DFT results

PBEsol on HSE06 geometries predicts that V_O in A-type lanthanum oxide (charge -2, spin 1, on the O site with 4 La at a mean 2.39 Å, about C3v symmetry, nucleus: La with 6 O at 2.42 to 2.81 Å, with the most spin) (remark: hardly checked against measurements for such a metal; the orbital term is left out, and may be large; the isotropic part lacks core polarization) has an isotropic ¹³⁹La hyperfine coupling a of 191 MHz and an axial ¹³⁹La hyperfine coupling b (A∥ = a + 2b) of 4.05 MHz.